{"compound": "CoIrGe2", "space_group": "P21", "method": "SG4", "remark": "doubtful: it includes the strain energy of another functional's geometry", "mixing energy relative to CoGe and IrGe in the P213 structure [meV per atom]": 20.36}